* Ba1 Pb1 Se1 Te1 (P4/mmm): r2SCAN+rVV10 electron effective mass 0.21 m_e
* O14 P4 Ru2 Tl1 (P1̄): DFT (r2SCAN) electron effective mass 13.00 m_e
* SrCr2PaO8 (I-4m2): r2SCAN+U electron effective mass 2.80 m_e
* Cs1 H4 N2 O2 P1 (P4₃2₁2): DFT (r2SCAN) electron effective mass 0.45 m_e
* AgPtF5 (C2/c): DFT (r2SCAN) electron effective mass 1.50 m_e
* In6 S7 (P2₁/m): DFT (r2SCAN) electron effective mass 0.43 m_e
* F1 Li1 N8 Si4 Sr4 (P4nc): DFT (r2SCAN) electron effective mass 0.73 m_e
* Y2NiRuO6 (P21/c): r2SCAN+U electron effective mass 6.40 m_e